First-principles data

[HSE06 + spin-orbit coupling] As2Se3 (arsenic(III) selenide) in P-3m1, mobile electrons: Seebeck coefficient α for a doping density of 1e+18/cm³ at 600 K = -507 μV/K, Seebeck coefficient α for a doping density of 1e+19/cm³ at 600 K = -318 μV/K, Seebeck coefficient α for a doping density of 1e+20/cm³ at 600 K = -160 μV/K, Seebeck coefficient α for a doping density of 1e+21/cm³ at 600 K = -82 μV/K
[HSE06 + spin-orbit coupling] Sr(OH)Cl·4H2O in P-1, mobile electrons: Seebeck coefficient α for a doping density of 1e+18/cm³ at 600 K = -497 μV/K, Seebeck coefficient α for a doping density of 1e+19/cm³ at 600 K = -301 μV/K, Seebeck coefficient α for a doping density of 1e+20/cm³ at 600 K = -126 μV/K
[r²SCAN + spin-orbit coupling] NbOBr3 (niobium oxide tribromide) in P-42_1m, holes: Seebeck coefficient α for a doping density of 1e+18/cm³ at 600 K = 734 μV/K, Seebeck coefficient α for a doping density of 1e+19/cm³ at 600 K = 535 μV/K, Seebeck coefficient α for a doping density of 1e+20/cm³ at 600 K = 337 μV/K, Seebeck coefficient α for a doping density of 1e+21/cm³ at 600 K = 143 μV/K
[HSE06 + spin-orbit coupling] Ba(OH)I in Pnma, electrons: Seebeck coefficient α for a doping density of 1e+18/cm³ at 600 K = -518 μV/K, Seebeck coefficient α for a doping density of 1e+19/cm³ at 600 K = -327 μV/K, Seebeck coefficient α for a doping density of 1e+20/cm³ at 600 K = -169 μV/K, Seebeck coefficient α for a doping density of 1e+21/cm³ at 600 K = -59 μV/K
[HSE06 + spin-orbit coupling] C4H6ClCuN10 in P2/c, mobile electrons (remark: The electrons are so heavy that they may hop rather than move in bands, which the calculation assumes): Seebeck coefficient α for a doping density of 1e+18/cm³ at 600 K = -733 μV/K, Seebeck coefficient α for a doping density of 1e+19/cm³ at 600 K = -534 μV/K, Seebeck coefficient α for a doping density of 1e+20/cm³ at 600 K = -336 μV/K, Seebeck coefficient α for a doping density of 1e+21/cm³ at 600 K = -134 μV/K
[HSE06 + spin-orbit coupling] Sb2OSe2 in C2/m, mobile electrons: Seebeck coefficient α for a doping density of 1e+18/cm³ at 600 K = -606 μV/K, Seebeck coefficient α for a doping density of 1e+19/cm³ at 600 K = -408 μV/K, Seebeck coefficient α for a doping density of 1e+20/cm³ at 600 K = -211 μV/K, Seebeck coefficient α for a doping density of 1e+21/cm³ at 600 K = -30 μV/K
[r²SCAN + spin-orbit coupling] SnP3 (tin triphosphide) in R-3m, holes (remark: The undoped crystal's own electrons and holes change the coefficient by 10 μV/K or more up to 10²¹ per cm³ at 300 K, up to 10²¹ at 600 K and up to 10²¹ at 900 K, and the second set's often at heavier doping and lower temperature too. Those values hang on the overlap, and on giving electrons and holes the same relaxation time. r2SCAN can close a real gap. HSE06 gives these bands no gap): Seebeck coefficient α for a doping density of 1e+18/cm³ at 600 K = 6 μV/K, Seebeck coefficient α for a doping density of 1e+19/cm³ at 600 K = 6 μV/K, Seebeck coefficient α for a doping density of 1e+20/cm³ at 600 K = 6 μV/K, Seebeck coefficient α for a doping density of 1e+21/cm³ at 600 K = 4 μV/K
[r²SCAN + spin-orbit coupling] triclinic bismuth orthoniobate, holes: Seebeck coefficient α for a doping density of 1e+18/cm³ at 600 K = 664 μV/K, Seebeck coefficient α for a doping density of 1e+19/cm³ at 600 K = 465 μV/K, Seebeck coefficient α for a doping density of 1e+20/cm³ at 600 K = 268 μV/K, Seebeck coefficient α for a doping density of 1e+21/cm³ at 600 K = 80 μV/K